With hybrid DFT (HSE06), we obtain for RbLuO2 (R-3m) a magnetic moment per atom of 0.00 μ_B/atom.